crystal & case & theory & remark & energy required to remove the adatom from the surface to vacuum as a free atom [eV] \\
\hline
W/θ-TaN(0001) (single adatom, clean Ta-terminated surface) & unreacted with the surface & PBEsol & the same calculation in r2SCAN+rVV10 missed its lab check & 7.17 \\
individual Cu atom on an uncovered InP(110) substrate & unreacted with the surface & r2SCAN+rVV10 & this method missed its lab check; an atom lies within the surface & 2.75 \\
single titanium adatom supported on monolayer HfS$_2$ in the 1T phase & unreacted with the surface & r2SCAN+rVV10 & this method missed its lab check & 4.15 \\
Ir/graphene (single adatom) & unreacted with the surface & rev-vdW-DF2 & the same calculation in r2SCAN+rVV10 missed its lab check & 1.52 \\
aluminum adatom on copper (111) & unreacted with the surface & r2SCAN+rVV10 & this method missed its lab check & 3.33 \\
copper adatom on iridium (111) & unreacted with the surface & RPBE & the same calculation in r2SCAN+rVV10 missed its lab check & 2.75 \\
individual Ta atom on an uncovered TiC(100) substrate & unreacted with the surface & r2SCAN+rVV10 & this method missed its lab check & 5.70 \\
single Mo adatom on one-layer WS$_2$ & unreacted with the surface & PBEsol & the same calculation in r2SCAN+rVV10 missed its lab check & 1.51 \\
Al/TiN(111) (single adatom, 1 ML NH adsorbed at next-layer N sites) & unreacted with the surface & PBEsol & the same calculation in r2SCAN+rVV10 missed its lab check; an idealized termination & 3.77 \\
manganese adatom on ruthenium (0001) & unreacted with the surface & RPBE & the same calculation in r2SCAN+rVV10 missed its lab check & 3.05 \\
single In adatom on one-layer WSe$_2$ & unreacted with the surface & r2SCAN+rVV10 & this method missed its lab check & 0.91 \\
single Ta adatom on 4H-SiC(0001), with one H on each top Si atom & including any reaction with the surface & HSE06+D3(BJ)//r2SCAN+rVV10 & the same calculation in r2SCAN+rVV10 missed its lab check; it reacts with the surface, and a lower structure may well be missing & 3.94 \\